First-principles data

Q: What does LDA against the same structure give for BeAl2O4 [Fd-3m] (compare: structure)?
A: The relative energy ΔE_LDA with respect to the trial's reported lower-energy structure is 53 meV atom⁻¹.

Task: estimate the DFT (PBE) result for Zr5Si2O4S4 [I4/mmm].
Answer: modulus of rigidity 93 GPa and Young's modulus (Y) 231 GPa